DFT results

HSE06 (on a learned potential's structures, which DFT didn't relax again where its forces were small, with any size correction from that potential's own relaxations, and in HSE06's lattice) predicts that ordered Mg$_{0.25}$Zn$_{0.75}$O [Cm] has a copper interstitial migration energy along the most favorable pathway (HSE06) of 0.458 eV.

a search for hops corrected in HSE06 (with a learned potential, which alone relaxed some or all structures) predicts that thallium vanadium oxide (Tl$_{3}$V$_{5}$O$_{14}$) [P31m] (remark: here with no correction for the supercell's size) has a copper interstitial migration energy along the most favorable pathway (HSE06) of 0.682 eV.